ScAu2Al (Fm-3m), neutral Al vacancy, 32-atom cell; DFT (r2SCAN); average nearest-neighbor outward relaxation at the defect site 0.050 Å; maximum host-atom displacement Δr_max 0.051 Å
BaMnRhP₂ (I4̄m2, no. 119), neutral Ba vacancy, 25-atom simulation cell; DFT (PBEsol); average nearest-neighbor outward relaxation at the defect site -0.025 Å; maximum host-atom displacement Δr_max 0.163 Å
MnFe₆Co (I4/mmm, no. 139), neutral Co vacancy, 32-atom simulation cell; DFT (r2SCAN); average nearest-neighbor outward relaxation at the defect site -0.131 Å; maximum host-atom displacement Δr_max 0.131 Å
TiGeO₄ (P2₁2₁2, no. 18), neutral O vacancy (next to 1 Ge and 2 Ti), 24-atom simulation cell; hybrid DFT (HSE06); average nearest-neighbor outward relaxation at the defect site -0.069 Å; maximum host-atom displacement Δr_max 0.641 Å
IrNi₂CuAl₄ (Pmm2, no. 25), neutral Ir vacancy (next to 8 Al, 3 Cu and 3 Ir), 32-atom simulation cell; DFT (r2SCAN); average nearest-neighbor outward relaxation at the defect site -0.037 Å; maximum host-atom displacement Δr_max 0.097 Å
Zr₅RhZn₄ (P4/mmm, no. 123), neutral Zn vacancy (8-fold site), 40-atom simulation cell; DFT (r2SCAN); average nearest-neighbor outward relaxation at the defect site -0.079 Å; maximum host-atom displacement Δr_max 0.095 Å
Mg₃Cd₅Se₈ (Pm, no. 6), neutral Se vacancy (site 2 of 6), 32-atom simulation cell; DFT (r2SCAN); average nearest-neighbor outward relaxation at the defect site -0.327 Å; maximum host-atom displacement Δr_max 0.653 Å
Fr₂CuF₅ (P4/mmm, no. 123), neutral Fr vacancy, 32-atom simulation cell; DFT (r2SCAN); average nearest-neighbor outward relaxation at the defect site 0.091 Å; maximum host-atom displacement Δr_max 0.298 Å